DFT results

compound; symmetry; functional; density of electronic states g(E) within roughly 0.2 eV on either side of the Fermi level [states/eV per atom]
Ta₄CN₃; Cmm2; WC; 0.411